Calculated properties

Rb$_{2}$NiF$_{6}$ in Fm-3m, hole transport by HSE06+SOC (remark: The holes are so heavy that they may hop rather than move in bands, which the calculation assumes) → Seebeck coefficient at 600 K (doping 1e+18 per cm³) 916 μV/K, Seebeck coefficient at 600 K (doping 1e+19 per cm³) 717 μV/K, Seebeck coefficient at 600 K (doping 1e+20 per cm³) 519 μV/K, Seebeck coefficient at 600 K (doping 1e+21 per cm³) 320 μV/K
CsRhTeO6 in P312 by r2SCAN+SOC → orbital moments (spins along c, Rh) 0.007 μB, orbital moments (spins along c, O) 0.006 μB, orbital moments (spins along a, Rh) 0.049 μB, orbital moments (spins along a, O) 0.005 μB
Ag2IrCl6 in R-3 by r2SCAN+rVV10 → sizes of spin moments (with spin-orbit coupling, Ir) 0.04 μB, net spin moment (with spin-orbit coupling) 0.07 μB per formula unit
KVMo$_{2}$O$_{8}$ in C2/c by r2SCAN+SOC → magnetic anisotropy constant 0.053 MJ/m³, magnetic anisotropy energy 0.065 meV per magnetic atom
AuV2O6 in C2/c by r2SCAN+U → field gradient Vzz (Au) 6.88 ×10²¹ V/m², field gradient's asymmetry (Au) 0.82, quadrupole coupling size (Au) 90.9 MHz, highest NQR line (Au) 50.3 MHz
MgCrO$_{3}$ in Pnma by r2SCAN+SOC → orbital moments (spins along c, Cr) -0.031 μB
Pd$_{2}$Pt$_{2}$Au$_{3}$ in C2/m by r²SCAN → field gradient Vzz (Pt) 4.00 ×10²¹ V/m², field gradient's asymmetry (Pt) 0.90
BaAu$_{2}$Zn$_{2}$In in P-3m1, Au-197 Mossbauer data by r²SCAN → quadrupole splitting (Au) 1.51 mm/s, field gradient Vzz (Au) 14.3 ×10²¹ V/m², field gradient's asymmetry (Au) 0.00
In$_{2}$SnO$_{5}$ in Cmcm, vacancy on the Sn sublattice (VSn), in the growth that favours it most by r2SCAN with HSE06 band edges → formation energy with Fermi level at valence band top (charge +4) 3.52 eV, formation energy with Fermi level at valence band top (charge +2) 4.31 eV
AgCu2SbSe4 in I-42m, electrons by HSE06+SOC → highest power factor over relaxation time (300 K) 3.7 ×10¹⁰ W/(m K² s), highest power factor over relaxation time (600 K) 11 ×10¹⁰ W/(m K² s), highest power factor over relaxation time (900 K) 20 ×10¹⁰ W/(m K² s)
Ra2EuBiO6 in R-3 by r²SCAN → net magnetic moment 0.00 μB per atom
Cr$_{4}$RhPd in F-43m by r2SCAN+SOC → magnetic anisotropy constant 0.65 MJ/m³, magnetic anisotropy energy 0.082 meV per magnetic atom
CoRu$_{4}$Ir$_{4}$ in I4/mmm, Ir-193 Mossbauer data by r²SCAN → quadrupole splitting (Ir) 0.63 mm/s, field gradient Vzz (Ir) 3.96 ×10²¹ V/m², field gradient's asymmetry (Ir) 0.39
Mg2Ti3O8 in P63mc, Nb on Ti's site by DD-RSH-CAM (remark: further charges may be stable) → transition level below conduction band (+1/0) 1.21 eV
glassy LaAlO$_{3}$, Au interstitial (Au$_{\mathrm{i}}$), mean over sites by HSE (remark: this method failed its lab check; a learned potential made the glass) → transition level above valence band (+2/+1) 0.79 eV, transition level below conduction band (+2/+1) 4.48 eV, transition level above valence band (+1/0) 3.50 eV, transition level below conduction band (+1/0) 1.77 eV, transition level above valence band (0/-1) 2.61 eV, transition level below conduction band (0/-1) 2.65 eV
CNAS (Ca$_{3}$Al$_{3}$NbSi$_{2}$O$_{14}$), Pr substitutional on Ca (PrCa) by r2SCAN with HSE06 band edges (remark: further charges may be stable; 4f levels left out) → transition level below conduction band (+1/0) 1.23 eV
γ-CaSO$_{4}$ in P6$_{4}$22, at 600 K by r²SCAN → heat capacity weighted anharmonic linewidth percent of frequency 5.4
Y$_{2}$MgIrO$_{6}$ in R3 by r²SCAN → field gradient Vzz (Ir) -29.6 ×10²¹ V/m², field gradient's asymmetry (Ir) 0.12
Ni$_{2}$WSe$_{4}$ in I-42m by r2SCAN+rVV10 → rms displacement along one axis at 298 K (Ni) 0.131 Å, rms displacement along one axis at 298 K (W) 0.097 Å, rms displacement along one axis at 298 K (Se) 0.124 Å
CoPt in Pmma by r2SCAN+SOC → magnetic anisotropy constant 7.05 MJ/m³, magnetic anisotropy energy 1.2 meV per magnetic atom, magnetic anisotropy field 16 T, magnetic hardness parameter 2.69, bound on the energy product 243 kJ/m³ [experimental value: CoPt (L1_0, P4/mmm): magnetic anisotropy constant = 4.9 MJ/m³ (298 K)]
Fe4Te3Se in Cmm2 by r2SCAN+rVV10 shifted to the HSE06 gap → computed onset above band gap 0.26 eV, onset of direct absorption at 10 per μm 2.10 eV, direct absorption at 589 nm 10 per μm, efficiency of an ideal solar cell 0.5 μm thick by direct absorption 28.0 %
CaMgAu in I4/mmm, Au-197 Mossbauer data by r²SCAN → quadrupole splitting (Au) -0.50 mm/s, field gradient Vzz (Au) -4.74 ×10²¹ V/m², field gradient's asymmetry (Au) 0.00
Ti5Co4Ir in P4/mmm by r²SCAN → field gradient Vzz (Ir) -11.7 ×10²¹ V/m², field gradient's asymmetry (Ir) 0.00, quadrupole coupling size (Ir) 231 MHz, highest NQR line (Ir) 116 MHz
ErHg$_{3}$ in P6$_{3}$/mmc by r²SCAN → field gradient Vzz (Hg) 13.7 ×10²¹ V/m², field gradient's asymmetry (Hg) 0.97, quadrupole coupling size (Hg) 128 MHz, highest NQR line (Hg) 73.3 MHz
Bi$_{3}$AuO$_{6}$ in P2/m by r²SCAN → field gradient Vzz (Au) 18.6 ×10²¹ V/m², field gradient's asymmetry (Au) 0.30, quadrupole coupling size (Au) 246 MHz, highest NQR line (Au) 125 MHz
Zr$_{5}$Ti$_{7}$O$_{24}$ in P2 by r²SCAN → electron Frohlich coupling 6.49, hole polaron mass 4.5 m_e
stibiocolumbite (NbSbO$_{4}$), W substitutional on Nb (WNb), in the growth that favours it most by r2SCAN with HSE06 band edges (remark: further charges may be stable) → formation energy with Fermi level in mid gap -0.55 eV
EuTl3 in Pm-3m by r2SCAN+U → Neel temperature 28 K, mean field temperature 39 K, Curie Weiss temperature -30 K [experimental value: EuTl3 (phase not stated): Néel temperature = 6.5 K (in 6.5 kOe field, magnetic measurements)]
TiV14Cr in Cmmm by r2SCAN+SOC → magnetic anisotropy constant 0.015 MJ/m³, magnetic anisotropy energy 0.0050 meV per magnetic atom
CaBiF$_{6}$ in C2/m by HSE → sizes of the largest moments within atomic spheres (Bi) 0.15 μB, sizes of the largest moments within atomic spheres (F) 0.12 μB
hexagonal CdSe, Gd substitutional on Cd (GdCd), in the growth that favours it most by r2SCAN+rVV10 with HSE06 band edges (remark: further charges may be stable) → formation energy with Fermi level in mid gap 0.44 eV
Ti2AuGa in P4/mmm by r²SCAN → quadrupole coupling size (Au) 232 MHz, highest NQR line (Au) 116 MHz